Calculated properties

At the DFT (PBEsol) level, a (110) surface slab of ordered W0.5Mo0.5Ge2 (thickness ≈ 9 Å, V substituted for the outermost Mo) shows a magnetic moment of 0.1 μB per atom.
At the r²SCAN+rVV10 level, Rh6Mn2B (111) (Fm-3m, No. 225) (4.5 Å thick film) shows a magnetic moment of 1.1 μB per atom.
According to DFT-LDA, a (110) surface slab of CuK2O2 (around 11 Å in thickness, indices relative to the ordered structure's axes) (remark: doubtful: the run may have ended in a false, metastable or unconverged electronic or spin state) has a magnetic moment of 0.0 μB per atom.
According to HSE06 hybrid DFT, paramontroseite VO2 (100) (4.6 Å thick film) has a magnetic moment of 0.3 μB per atom.
According to r2SCAN meta-GGA, the (010) surface of FeNb2O6 (C2/m) (5.6 Å film) has a magnetic moment of 0.4 μB per atom.
At the rVV10 level, a two-dimensional (2D) nanosheet of ReMo4S9Te (Cm, No. 8) (1 monolayer) shows a magnetic moment of 0.0 μB per atom.
According to DFT-LDA, the (101) surface of Mn2GeSe4 (I-42m) (15.2 Å film) (remark: not the ground state) has a magnetic moment of 1.4 μB per atom.
At the r2SCAN meta-GGA level, OsBaF6 (R-3, No. 148) shows a magnetic moment of 0.2 μB per atom.